DFT results

compound; space group; case; method; square root of the one-axis MSD of tin atoms at 298 K calculated with the r²SCAN functional [Å]
ZnSnO2F2; Pmma; element: Sn; r²SCAN, harmonic; 0.058